PET-OMat-S (machine-learned potential) run on In2Al2N3P in Pm, no. 6, N-site C (site 1 of 3), 1/12 substitution finished: substitution energy = 1.61 eV
r²SCAN run on Ba4In4AsP3 in Pm finished: density = 5.276 g/cm³, mean distance to the nearest neighbour = 2.829 Å, lattice constant a = 7.764 Å, lattice constant b = 5.041 Å, lattice constant c = 9.461 Å, β of the conventional cell = 90.45 °
SCAN run on Mg4CdTe5 in R3m, (11-20) surface, 4.6 Å film finished: electron affinity = 2.98 eV
PET-OMAD-S (machine-learned potential) run on RbGaSbH in P3m1, no. 156 finished: bulk modulus = 27 GPa
r²SCAN run on KTeOF3 in P21, no. 4, neutral vacancy on the F sublattice (site 1 of 3), simulation box of 24 atoms finished: net spin moment of the cell = 1 μB, largest spin moment on one atom = 0.129 μB
SCAN+rVV10 run on NbV4In in F-43m, no. 216, neutral vanadium antisite on the In site, simulation box of 24 atoms finished: density of states within about 0.4 eV of the Fermi level = 1.106 states/eV per atom
r²SCAN+D3(BJ) run on ordered Sc0.25In0.5Al0.25N in P2/m, no. 10, Al-site Zn, 1/4 substitution finished: largest spin moment on one atom = 0.090 μB
SG4 run on Lu3TlC in Pm-3m, no. 221, Lu-site La, 1/24 substitution finished: density of states within about 0.4 eV of the Fermi level = 0.284 states/eV per atom
PET-OMat-S (machine-learned potential) run on Fe3Co2Ni in P3m1 (remark: not the ground state) finished: lowest optical phonon at the zone centre (negative if imaginary) = 65.68 cm⁻¹
HISS run on Pb6S2SeTe3 in C2/m, (010) surface, 13.2 Å film finished: computed band gap = 1.66 eV
r²SCAN+rVV10 run on HfSbTe in Immm, (100) surface, 3.8 Å film (remark: doubtful: it includes the strain energy of another functional's geometry) finished: surface energy = 0.98 J/m2
r²SCAN+D3(BJ) run on AgP2VS6 in P2/c, no. 13, 2D sheet, 1L (remark: not the ground state) finished: largest spin moment on one atom = 1.898 μB